Si: the Si(001) surface with 1 B, 1 Ge and 1 Si added, structure c637f8 was studied in PBEsol, where its E − E_initial equals 0.25 eV.